Simulation summary

When Ga3In3Sb5P [Cm] is calculated with DFT (PBEsol), the bulk modulus is 49 GPa.
We ran SevenNet-0 (machine-learned potential) on In3Pd2Ni [P-3m1] and found that its bulk modulus is 113 GPa.
When Nb2TaMo2 [I4/mmm] is calculated with DFT (PBEsol), the bulk modulus is 224 GPa.
When Sr2AlFeO6 [Fm-3m] is calculated with PET-OMat-S (machine-learned potential) (remark: not the ground state), the bulk modulus is 98 GPa.
We ran DFT (r2SCAN) on Pt3Cu [Pmmm] and found that its bulk modulus is 242 GPa.
When MgCdZnS3 [P63mc] is calculated with PET-OMAD-S (machine-learned potential), the bulk modulus is 62 GPa.
When Ga2Pd [Fm-3m] is calculated with DFT (LDA), the bulk modulus is 123 GPa.
We ran PET-OMat-S (machine-learned potential) on RbNaTl2Si2 [P4mm] and found that its bulk modulus is 16 GPa.
We ran PET-OMat-S (machine-learned potential) on Ga2Cu2SeS3 [C2] and found that its bulk modulus is 71 GPa.
We ran DFT (PBEsol) on InAlSiS [Cc] and found that its bulk modulus is 60 GPa.
We ran DFT (PBEsol) on MgBeZn4Se2Te4 [Cm] and found that its bulk modulus is 52 GPa.
When NiRhWV [Pmmm] is calculated with hybrid DFT (HSE06), the bulk modulus is 278 GPa.
We ran PET-OMat-S (machine-learned potential) on NbNaO2 [R3m] and found that its bulk modulus is 147 GPa.
We ran DFT (PBEsol) on Ta3Zr5 [P4/mmm] and found that its bulk modulus is 120 GPa.
When VPd7 [I4/mmm] is calculated with GFN1-xTB (tight binding), the bulk modulus is 144 GPa.
We ran PET-OMAD-S (machine-learned potential) on RhAgCaH6 [F-43m] and found that its bulk modulus is 64 GPa.